DFT results

sapphire (Al2O3), Ge_Al-V_O, net spin 0 μB at charge +3 and 1 μB at charge +2, in a metastable form at charge +3 | DD-r2SCAN (remark: one charge is never the lowest (negative U); the pair isn't bound at some charges; such values missed their lab check) | Franck–Condon shift d_FC in charge state +3, from the geometry of charge state +2: 1.82 eV | Huang-Rhys parameter for charge state +3, from the relaxed geometry of charge state +2: 40 | accepting-mode phonon energy ħΩ for charge state +3, along the +3/+2 configuration coordinate: 40 meV | Franck–Condon shift d_FC in charge state +2, from the geometry of charge state +3: 1.86 eV | Huang-Rhys parameter for charge state +2, from the relaxed geometry of charge state +3: 40 | accepting-mode phonon energy ħΩ for charge state +2, along the +3/+2 configuration coordinate: 40 meV
Th diffusion along the coincidence interface of Ir(111) with two sheets of graphene, matched at 13:16 surface cells, rotated by 13.9°, graphene strained by -0.5% and -0.5% | r2SCAN+rVV10 (remark: the same calculation in r2SCAN missed its lab check; an idealized interface) | segregation energy, E_seg, with respect to the most stable bulk site in Ir (negative for attraction): -5.02 eV